Simulation summary

## K₂PbBeBr₆ [No. 146]
r²SCAN+rVV10 results
electron density of states mass: 1.7 m_e
effective density of conduction states at 300 K: 5.6e+19 per cm³
distance to the next conduction band: 0.44 eV
hole mass: 5.8 m_e
hole density of states mass: 11 m_e
effective density of valence states at 300 K: 9.4e+20 per cm³

## Eu₂SiS₄ [No. 4]
r²SCAN results
electron density of states mass: 0.50 m_e
effective density of conduction states at 300 K: 9e+18 per cm³
distance to the next conduction band of its spin: 0.68 eV
distance to the conduction bottom of the other spin: 0.48 eV
hole density of states mass: 26 m_e
effective density of valence states at 300 K: 3.3e+21 per cm³

## Ca₃SbP [No. 12]
r²SCAN+rVV10 results
electron density of states mass: 0.55 m_e
effective density of conduction states at 300 K: 1e+19 per cm³
distance to the next conduction band: 0.78 eV
hole mass: 0.96 m_e
hole density of states mass: 2.1 m_e
effective density of valence states at 300 K: 7.6e+19 per cm³

## Y₂GeRuO₈ [No. 5]
r²SCAN results
electron density of states mass: 5.3 m_e
effective density of conduction states at 300 K: 3.1e+20 per cm³
distance to the next conduction band of its spin: 0.16 eV
hole mass: 5.5 m_e
hole density of states mass: 5.1 m_e
effective density of valence states at 300 K: 2.9e+20 per cm³

## Cs2MoBrCl5 [I4mm]
r²SCAN+U+rVV10 results
electron density of states mass: 3.7 m_e
effective density of conduction states at 300 K: 1.8e+20 per cm³
distance to the next conduction band of its spin: 1.13 eV
hole mass: 5.2 m_e
hole density of states mass: 7.0 m_e
effective density of valence states at 300 K: 4.7e+20 per cm³

## C₈H₁₄N₂O₇S₂ [No. 13]
r²SCAN+rVV10 results
electron density of states mass: 13 m_e
effective density of conduction states at 300 K: 1.2e+21 per cm³
distance to the next conduction band: 0.00 eV
hole mass: 15 m_e
hole density of states mass: 12 m_e
effective density of valence states at 300 K: 1.1e+21 per cm³

## Tl₂TiW₃O₁₂ [No. 166]
r²SCAN results
electron density of states mass: 4.3 m_e
effective density of conduction states at 300 K: 2.2e+20 per cm³
distance to the next conduction band: 0.00 eV
hole mass: 2.4 m_e
hole density of states mass: 8.4 m_e
effective density of valence states at 300 K: 6.1e+20 per cm³

## Ba₂SrHf₂O₇ [No. 139]
r²SCAN results
electron density of states mass: 1.3 m_e
effective density of conduction states at 300 K: 3.7e+19 per cm³
distance to the next conduction band: 0.03 eV
hole mass: 3.6 m_e
hole density of states mass: 7.8 m_e
effective density of valence states at 300 K: 5.5e+20 per cm³

## Na₄BeP₂ [No. 166]
r²SCAN results
electron density of states mass: 0.26 m_e
effective density of conduction states at 300 K: 3.4e+18 per cm³
distance to the next conduction band: 2.21 eV
hole mass: 1.6 m_e
hole density of states mass: 3.7 m_e
effective density of valence states at 300 K: 1.8e+20 per cm³

## Na₂Ni₂MnO₆ [No. 12]
r²SCAN+U results
electron density of states mass: 7.2 m_e
effective density of conduction states at 300 K: 4.9e+20 per cm³
distance to the next conduction band of its spin: 0.35 eV
hole mass: 2.8 m_e
hole density of states mass: 7.4 m_e
effective density of valence states at 300 K: 5e+20 per cm³

## KMgAlBr₆ [No. 163]
r²SCAN+rVV10 results
electron density of states mass: 0.51 m_e
effective density of conduction states at 300 K: 9.2e+18 per cm³
distance to the next conduction band: 0.22 eV
hole mass: 4.0 m_e
hole density of states mass: 8.7 m_e
effective density of valence states at 300 K: 6.4e+20 per cm³

## C₆H₂Br₂ClF [No. 14]
r²SCAN+rVV10 results
electron density of states mass: 4.9 m_e
effective density of conduction states at 300 K: 2.7e+20 per cm³
distance to the next conduction band: 0.00 eV
hole mass: 4.9 m_e
hole density of states mass: 8.5 m_e
effective density of valence states at 300 K: 6.2e+20 per cm³

## RbKCrS₃ [No. 15]
r²SCAN+rVV10 results
electron density of states mass: 2.5 m_e
effective density of conduction states at 300 K: 9.7e+19 per cm³
distance to the next conduction band of its spin: 0.19 eV
distance to the conduction bottom of the other spin: 1.37 eV
hole mass: 3.0 m_e
hole density of states mass: 3.6 m_e

## ZrV₃O₉ [No. 9]
r²SCAN+U results
electron density of states mass: 0.78 m_e
effective density of conduction states at 300 K: 1.7e+19 per cm³
distance to the next conduction band of its spin: 0.43 eV
distance to the conduction bottom of the other spin: 0.29 eV
hole mass: 8.0 m_e
hole density of states mass: 5.6 m_e

## TlAg₃ZrSe₄ [No. 215]
r²SCAN+rVV10 results
electron density of states mass: 1.3 m_e
effective density of conduction states at 300 K: 3.7e+19 per cm³
distance to the next conduction band: 0.68 eV
hole mass: 0.84 m_e
hole density of states mass: 2.3 m_e
effective density of valence states at 300 K: 8.9e+19 per cm³

## Fe₃Sb₄O₆F₆ [No. 160]
r²SCAN+U results
electron density of states mass: 0.94 m_e
effective density of conduction states at 300 K: 2.3e+19 per cm³
distance to the next conduction band of its spin: 0.00 eV
hole mass: 23 m_e
hole density of states mass: 19 m_e
effective density of valence states at 300 K: 2e+21 per cm³

## KCrF₃ [No. 123]
r²SCAN+U results
electron density of states mass: 5.2 m_e
effective density of conduction states at 300 K: 3e+20 per cm³
distance to the next conduction band of its spin: 0.71 eV
hole mass: 8.5 m_e
hole density of states mass: 19 m_e
effective density of valence states at 300 K: 2e+21 per cm³

## Cd5(AsO4)3Cl [P63/m]
r²SCAN results
electron density of states mass: 0.29 m_e
effective density of conduction states at 300 K: 3.8e+18 per cm³
distance to the next conduction band: 2.51 eV
hole mass: 1.4 m_e
hole density of states mass: 5.6 m_e
effective density of valence states at 300 K: 3.4e+20 per cm³

## BaGd₂PtO₅ [No. 127]
r²SCAN results
electron density of states mass: 1.3 m_e
effective density of conduction states at 300 K: 3.6e+19 per cm³
distance to the next conduction band of its spin: 0.09 eV
hole mass: 2.3 m_e
hole density of states mass: 3.6 m_e
effective density of valence states at 300 K: 1.7e+20 per cm³

## Li2Ba2BiP [P-6m2]
r²SCAN+rVV10 results
electron density of states mass: 1.2 m_e
effective density of conduction states at 300 K: 3.3e+19 per cm³
distance to the next conduction band: 0.32 eV
hole mass: 0.42 m_e
hole density of states mass: 0.69 m_e
effective density of valence states at 300 K: 1.4e+19 per cm³

## hohmannite (Fe₂O(SO₄)₂·8H₂O)
r²SCAN+U+rVV10 results
electron density of states mass: 14 m_e
effective density of conduction states at 300 K: 1.4e+21 per cm³
distance to the next conduction band of its spin: 0.00 eV
distance to the conduction bottom of the other spin: 0.08 eV
hole mass: 29 m_e
hole density of states mass: 10 m_e

## Ag2HgSnS4 [I-42m]
r²SCAN+rVV10 results
electron density of states mass: 0.076 m_e
effective density of conduction states at 300 K: 5.3e+17 per cm³
distance to the next conduction band: 2.56 eV
hole mass: 0.77 m_e
hole density of states mass: 1.5 m_e
effective density of valence states at 300 K: 4.7e+19 per cm³

## LiSrB₉O₁₅ [No. 161]
r²SCAN results
electron density of states mass: 0.62 m_e
effective density of conduction states at 300 K: 1.2e+19 per cm³
distance to the next conduction band: 1.08 eV
hole mass: 15 m_e
hole density of states mass: 17 m_e
effective density of valence states at 300 K: 1.8e+21 per cm³

## In₄SnTe₇ [No. 31]
r²SCAN+rVV10 results
electron density of states mass: 0.53 m_e
effective density of conduction states at 300 K: 9.7e+18 per cm³
distance to the next conduction band: 0.19 eV
hole mass: 1.2 m_e
hole density of states mass: 2.0 m_e
effective density of valence states at 300 K: 7.3e+19 per cm³